Calculated properties

Within DFT-HSE06, Cd2SnPbAs4 (#121) is found to have a formation energy of -0.1 eV per atom. RbAsS2 (#9) was studied in optPBE-vdW, where its formation energy equals -0.8 eV per atom. Within DFT-PBEsol, ScV2Al4 (#139) is found to have a formation energy of -0.4 eV per atom. Na3AgF3Br (#221) was studied in DFT-PBEsol, where its formation energy equals -1.8 eV per atom.